Calculated properties

At the r2SCAN+SOC level, mobile electrons in triclinic KHSeO3 (potassium hydrogen selenite) (#2) shows a maximum power factor divided by relaxation time at 300 K of 10 ×10¹⁰ W/(m K² s), a maximum power factor divided by relaxation time at 600 K of 24 ×10¹⁰ W/(m K² s) and a maximum power factor divided by relaxation time at 900 K of 34 ×10¹⁰ W/(m K² s).
At the HSE06 level, monoclinic In2Te2S (#12) shows an ion-clamped dielectric constant of 6.38, a refractive index (RI) of 2.53, a Δn of 0.286, a below-gap reflectance of 0.187 and an electronic polarisability of 26.6 Å³ per formula unit.
According to r2SCAN+SOC, mobile electrons in orthorhombic KLaSi(CN2)4 (#18) has a Seebeck coefficient S at T = 600 K and doping concentration 1e+18 cm⁻³ of -764 μV K⁻¹, a Seebeck coefficient S at T = 600 K and doping concentration 1e+19 cm⁻³ of -566 μV K⁻¹, a Seebeck coefficient S at T = 600 K and doping concentration 1e+20 cm⁻³ of -367 μV K⁻¹ and a Seebeck coefficient S at T = 600 K and doping concentration 1e+21 cm⁻³ of -166 μV K⁻¹.
According to HSE06+SOC, hexagonal ZnTe (zinc telluride) (#181) has a ratio of a-axis electrical conductivity to relaxation time at 900 K without doping of 0.0013 ×10¹⁸ per Ω m s and a relaxation-time-normalized electrical conductivity of the undoped crystal parallel to the c axis at 900 K of 0.0045 ×10¹⁸ per Ω m s.
At the r2SCAN level, rhombohedral BaCu4As2 (#166) (remark: has imaginary modes) shows a frequency of the most unstable phonon mode of -45 cm^-1 and a frequency of the highest phonon mode of 212 cm^-1.
According to r2SCAN+U, monoclinic Sr2BiFeO6 (#14) (remark: without LO-TO splitting) has a highest Γ-point phonon frequency of 663 cm^-1.
According to r2SCAN, hexagonal EuPt4B (#191) (remark: In frozen waves, with the same functional and other k-points, the mode nearest to the one at 688i cm⁻¹ lies at 30, so that frequency is doubtful) has a K of 182 GPa.
According to r2SCAN, Ca3AlP3 (Pnma) (at 600 K) has a median phonon group velocity (heat-carrying modes, minimum-κ direction) of 1.9 km/s and a median phonon lifetime (heat-carrying modes, minimum-κ direction) of 3.3 ps.
At the r2SCAN level, K(HF)(H2PO4) (P21/c) shows a root-mean-square displacement of fluorine atoms along a at 298 K of 0.194 Å, a square root of the b-axis mean-square displacement of F at 298 K of 0.188 Å and an rms displacement of F along c at 298 K of 0.192 Å.
At the r2SCAN and HSE06 level, monoclinic Cr2VS4 (#12) shows a strongest IR peak position of 340 cm^-1, an IR intensity of the most intense mode of 442 km/mol, a total infrared absorption intensity of 1589 km/mol and a largest ω_LO among the polar modes of 402 cm^-1.
At the r2SCAN level, m-Ni4B3 shows an axial strain ε_a (%) at a volume strain of 1% of 0.12, a percent change in lattice parameter b per 1% change in volume of 0.41 and a Δc/c_0 in percent at a ΔV/V_0 of 1% of 0.42.
At the r2SCAN level, cubic Y4IrIn (#216) (remark: without LO-TO splitting) shows a highest Γ-point phonon frequency of 188 cm^-1.
According to r2SCAN, TbFeC2 (Amm2) has a volume of 12.5 Å³ per atom.
At the HSE06+SOC level, mobile electrons in monoclinic ZnH2Se2O8 (#14) shows a Seebeck coefficient S at T = 300 K and doping concentration 1e+18 cm⁻³ of -410 μV K⁻¹, a Seebeck coefficient S at T = 300 K and doping concentration 1e+19 cm⁻³ of -219 μV K⁻¹ and a Seebeck coefficient S at T = 300 K and doping concentration 1e+20 cm⁻³ of -71 μV K⁻¹.
At the HSE06+SOC level, holes in AgZn2GaSe4 (I-42m) shows a Seebeck coefficient S at T = 600 K and doping concentration 1e+18 cm⁻³ of 622 μV K⁻¹, a Seebeck coefficient S at T = 600 K and doping concentration 1e+19 cm⁻³ of 425 μV K⁻¹, a Seebeck coefficient S at T = 600 K and doping concentration 1e+20 cm⁻³ of 239 μV K⁻¹ and a Seebeck coefficient S at T = 600 K and doping concentration 1e+21 cm⁻³ of 104 μV K⁻¹.
According to r2SCAN, tetragonal AgBi(SeO4)2 (#82) (remark: signs depend on the cell's orientation) has an EO coefficient r13 of 7.47 pm/V, an EO coefficient r51 of 4.94 pm/V, an EO coefficient r41 of 0.72 pm/V and an EO coefficient r63 of -0.10 pm/V.
At the HSE06+SOC level, electrons in ZnIn3AsTe4 (P1) shows a Seebeck coefficient S at T = 900 K and doping concentration 1e+18 cm⁻³ of -388 μV K⁻¹, a Seebeck coefficient S at T = 900 K and doping concentration 1e+19 cm⁻³ of -215 μV K⁻¹ and a Seebeck coefficient S at T = 900 K and doping concentration 1e+20 cm⁻³ of -143 μV K⁻¹.
According to r2SCAN+SOC, mobile electrons in trigonal YbMg2Sb2 (#164) (remark: The undoped crystal's own electrons and holes change the coefficient by 10 μV/K or more up to 10²⁰ per cm³ at 300 K, up to 10²⁰ at 600 K and up to 10²¹ at 900 K, and the second set's often at heavier doping and lower temperature too. Those values hang on the overlap, and on giving electrons and holes the same relaxation time. r2SCAN can close a real gap. HSE06 gives these bands a gap of 0.65 eV) has a Seebeck coefficient S at T = 900 K and doping concentration 1e+18 cm⁻³ of -81 μV K⁻¹, a Seebeck coefficient S at T = 900 K and doping concentration 1e+19 cm⁻³ of -81 μV K⁻¹, a Seebeck coefficient S at T = 900 K and doping concentration 1e+20 cm⁻³ of -80 μV K⁻¹ and a Seebeck coefficient S at T = 900 K and doping concentration 1e+21 cm⁻³ of -68 μV K⁻¹.
At the r2SCAN+rVV10 and r2SCAN level, hexagonal ordered InSe0.75S0.25 (#186) (remark: signs depend on the cell's orientation) shows a piezo coefficient d15 of -0.6 pC/N, a piezo coefficient d31 of 0.1 pC/N and a piezo coefficient d33 of -0.4 pC/N.
According to r2SCAN, rhombohedral NaTlO2 (#166) has a volume of 13.4 Å³ per atom.
At the r2SCAN+rVV10 level, monoclinic CdSnSbAs (#9) (at T = 300 K) shows a frequency ω at which the normalized cumulative κ_L reaches 50% of 24 cm^-1 and a frequency ω at which the normalized cumulative κ_L reaches 90% of 73 cm^-1.
According to r2SCAN, orthorhombic LaMg2MnN4 (#31) has an avg. on-site spring constant k of La of 169 N/m, an avg. on-site spring constant k of Mg of 160 N/m, an avg. on-site spring constant k of Mn of 479 N/m and an avg. on-site spring constant k of N of 217 N/m.
At the r2SCAN level, double perovskite Sr2CaUO6 shows a strongest IR peak position of 505 cm^-1, an IR intensity of the most intense mode of 1433 km/mol, a total infrared absorption intensity of 7651 km/mol and a largest ω_LO among the polar modes of 668 cm^-1.
According to r2SCAN, orthorhombic LaNiSn2 (#63) (remark: without LO-TO splitting) has a highest Γ-point phonon frequency of 237 cm^-1.